Computed values

SrCaTi2O6 (I-42m), +1% uniaxial strain along [110]; DFT-r2SCAN; lattice constant a 5.466 Å; lattice constant c 7.820 Å; density 4.542 g/cm³; mean distance to the nearest neighbour 2.066 Å; shortest distance from Ca to its first shell of neighbours 2.467 Å; longest distance from Ca to its first shell of neighbours 2.733 Å
MoW (Ama2, No. 40), under biaxial strain of +1.6% in the (010) plane; DFT-r2SCAN; lattice constant a 5.142 Å; lattice constant b 7.027 Å; lattice constant c 7.243 Å; density 14.20 g/cm³; mean distance to the nearest neighbour 2.598 Å; shortest distance from W to its first shell of neighbours 2.520 Å
Zn₂MnBa (P4/mmm, No. 123), (001)-layered antiferromagnetic order; DFT-PBE; lattice constant a 3.413 Å; lattice constant c 7.556 Å; density 6.093 g/cm³; mean distance to the nearest neighbour 2.832 Å
GaLiF₄ (R3̄m, No. 166); DFT-PBE; lattice constant a 3.693 Å; lattice constant c 16.07 Å; density 4.006 g/cm³; mean distance to the nearest neighbour 2.018 Å
Al₂YLaO₆ (I4̄2m, No. 121), under an applied pressure of 3 GPa; DFT-PBEsol; lattice constant a 5.230 Å; lattice constant c 7.510 Å; density 6.107 g/cm³; mean distance to the nearest neighbour 1.984 Å; shortest distance from Al to its first shell of neighbours 1.877 Å; longest distance from Al to its first shell of neighbours 1.888 Å
SiGeC14 (Imm2); DFT-PBE; lattice constant a 5.374 Å; lattice constant b 5.455 Å; lattice constant c 7.763 Å; density 3.924 g/cm³; mean distance to the nearest neighbour 1.600 Å; shortest distance from C to its first shell of neighbours 1.521 Å
CdZn3S2Se2 (P3m1), +1.2% uniaxial strain along [1-100]; DFT-PBE; lattice constant a 4.043 Å; lattice constant c 13.27 Å; density 4.727 g/cm³; mean distance to the nearest neighbour 2.442 Å; shortest distance from Se to its first shell of neighbours 2.470 Å; longest distance from Se to its first shell of neighbours 2.601 Å
Cu₃InO₂ (P2, No. 3), under biaxial strain of +3.6% in the (001) plane; DFT-PBE; lattice constant a 4.855 Å; lattice constant b 4.543 Å; lattice constant c 9.071 Å; density 5.730 g/cm³; mean distance to the nearest neighbour 1.950 Å; shortest distance from O to its first shell of neighbours 1.845 Å